Q: What does DFT (r2SCAN) give for the (010) surface of Hg5O4Cl2 in Ibam (ending in Hg over HgO2)?
A: The scalar surface stress ½ Tr f (positive if tensile) is 0.0 N/m.

Task: estimate the r²SCAN with HSE06 band edges result for the Mg_Ga defect in Zn3GaAlSe6 in R3, No. 146 (remark: further charges may be stable).
Answer: FWHM at 300 K of the luminescence from electron capture by a centre of charge 0 0.37 eV